First-principles data

HSE06 gives Zr2TaB6 in P6/mmm (remark: doubtful: it includes the strain energy of another functional's geometry) a formation energy of -1.0 eV/atom.
PET-OMat-S (machine-learned potential) predicts that In4PAs3 in Amm2 has a formation energy of -0.2 eV/atom.
rVV10 gives SnTi in P6_3/mmc a formation energy of 0.0 eV/atom.
r2SCAN gives Br2Cl4HfRb2 in I4/mmm a formation energy of -2.2 eV/atom.
LDA predicts that ordered Cd0.5Zn0.5S0.875Se0.125 in P3m1 (remark: doubtful: it includes the strain energy of another functional's geometry) has a formation energy of -0.7 eV/atom.
r2SCAN predicts that SrZn2SnGe in I4mm has a formation energy of -0.4 eV/atom.
HSE06 gives HfTaV in Imma a formation energy of 0.1 eV/atom.
PBEsol predicts that CuGaLa2 in Pmm2 has a formation energy of -0.3 eV/atom.
HSE06 gives ilmenite O3SnZn a formation energy of -1.6 eV/atom.
r2SCAN predicts that CrFeV2 in Fm-3m has a formation energy of 0.0 eV/atom.
OFR2 gives MoPt3Ru3Ta in P-6m2 a formation energy of -0.4 eV/atom.
r2SCAN+D3(BJ) gives KNbO6Sc2 in C2/m (remark: doubtful: it includes the strain energy of another functional's geometry) a formation energy of -3.2 eV/atom.
MACE-MPA-0+D3(BJ) (machine-learned potential) gives IKO6Pt in P312 a formation energy of -1.0 eV/atom.
HSE06 gives TaAg3 in P-6m2 (remark: doubtful: it includes the strain energy of another functional's geometry) a formation energy of 0.2 eV/atom.
r2SCAN predicts that ZrCuGe in P4/nmm has a formation energy of -0.6 eV/atom.
HSE06 gives B2Co2Ta in I4/mmm a formation energy of -0.4 eV/atom.